* Sc4MnCo6Si (space group P-3m1): r2SCAN+rVV10 (remark: the magnetic order is undecided) total magnetic moment per atom 0.00 μB/atom